Simulation summary

| Compound | Theory | Remark | Result |
|---|---|---|---|
| Al(001) on Si-ended La2SiO5(010) (X1 oxyorthosilicate structure) | r2SCAN+rVV10 | this method failed its lab check | work of separation 0.86 J/m²; work of adhesion (at most twice the metal's surface energy) 0.86 J/m²; contact angle 106 degrees |
| sodium(110) in contact with TiAl-terminated Ti₃AlC(001) (antiperovskite type) | r2SCAN+rVV10 | - | work of separation 1.06 J/m²; work of adhesion (at most twice the metal's surface energy) 0.53 J/m²; contact angle 0 degrees; spacing 2.79 Å |
| BaAgP(10-10) on an indium phosphide (110) substrate | r2SCAN+rVV10 | - | work of separation 0.73 J/m²; shortest distance across 2.31 Å; interface dipole -0.69 eV |
| P4/nmm HfSiS(001) on P42/mnm Ti2N(111) | r2SCAN+rVV10 | - | work of separation 2.11 J/m²; shortest distance across 2.34 Å; contact potential 0.34 eV |
| Al(001) on VN(001) (rock salt structure) | r2SCAN+rVV10 | this method failed its lab check | work of separation 1.38 J/m²; work of adhesion (at most twice the metal's surface energy) 1.38 J/m²; contact angle 81 degrees |
| Fm-3m CaF2(111) on R-3m Sb2Te2Se(0001) | r2SCAN+rVV10 | - | work of separation 0.21 J/m²; shortest distance across 3.16 Å; interface dipole -0.15 eV |
| nickel antimonide (10-11) on a LaAsTe(001) substrate | r2SCAN+rVV10 | this method failed a lab check: work of separation | work of separation 1.39 J/m² |
| cobalt distannide (110) on a boron arsenide (110) substrate | r2SCAN+rVV10 | this method failed a lab check: work of separation | work of separation 1.48 J/m² |
| AlGaAs₂(001) [zincblende (100)] on an indium sulfide (001) substrate | r2SCAN+rVV10 | - | work of separation 0.83 J/m²; shortest distance across 2.46 Å; interface dipole 0.09 eV |
| Pm-3m HfIr3(100) on P-4m2 CdZnTe2(001) [zincblende (100)] | r2SCAN+rVV10 | this method failed a lab check: work of separation | work of separation 2.53 J/m² |
| pentatungsten trisilicide (101) on a tantalum diboride (0001) substrate | r2SCAN+rVV10 | - | work of separation 5.01 J/m²; shortest distance across 2.49 Å; contact potential -0.07 eV |
| zirconium silicon selenide (001) on a Nb₃B₂(100) substrate | r2SCAN+rVV10 | - | work of separation 1.61 J/m²; shortest distance across 2.48 Å; contact potential 0.94 eV |
| Fm-3m SrTe(100) on I4/mmm Ba2HfS4(001) | r2SCAN+rVV10 | - | work of separation 0.95 J/m²; shortest distance across 2.96 Å; interface dipole 0.90 eV |
| CuAl(11-2) on a K₂PtS₂(011) substrate | r2SCAN+rVV10 | this method failed a lab check: work of separation | work of separation 0.81 J/m² |
| dinickel silicide (001) on a ruthenium monosilicide (100) substrate | r2SCAN+rVV10 | this method failed a lab check: work of separation | work of separation 3.68 J/m² |
| rhodium(111) in contact with tungsten trioxide (010) (monoclinic tungsten trioxide type) | r2SCAN+rVV10 | this method failed a lab check: a work of adhesion's change between two substrates | work of separation 0.80 J/m²; work of adhesion (at most twice the metal's surface energy) 0.80 J/m²; contact angle 134 degrees |
| tungsten disulfide (0001) on a cubic germanium telluride (111) substrate | r2SCAN+rVV10 | - | work of separation 0.30 J/m²; shortest distance across 3.06 Å; interface dipole 0.00 eV |
| Ga₂AsP(100) [zincblende (110)] on a ceria(110) substrate | r2SCAN+rVV10 | - | work of separation 1.53 J/m²; shortest distance across 1.90 Å; interface dipole 1.90 eV |
| Fm-3m LiBr(100) on I4/mcm Ba3TiS5(001) | r2SCAN+rVV10 | - | work of separation 0.42 J/m²; shortest distance across 2.24 Å; interface dipole 0.34 eV |
| CaZn₂P₂(0001) on a SrCaSn(100) substrate | r2SCAN+rVV10 | - | work of separation 1.15 J/m²; shortest distance across 2.62 Å; interface dipole 2.23 eV |
| molybdenum diselenide (0001) on a ceria(111) substrate | r2SCAN+rVV10 | - | work of separation 0.37 J/m²; shortest distance across 3.07 Å; interface dipole -0.02 eV |
| Pm-3m YAg(111) on R-3m Bi(0001) | r2SCAN+rVV10 | - | work of separation 1.89 J/m²; shortest distance across 3.07 Å; contact potential -1.39 eV |
| cadmium(0001) in contact with SnO2-terminated barium stannate (001) (cubic perovskite type) | r2SCAN+rVV10 | this method failed a lab check: a work of adhesion's change between two substrates | work of separation 0.96 J/m²; work of adhesion (at most twice the metal's surface energy) 0.92 J/m²; contact angle 0 degrees |
| rhodium(100) on a BST50(110) [perovskite (100)] substrate | r2SCAN+rVV10 | this method failed a lab check: work of separation | work of separation 2.73 J/m² |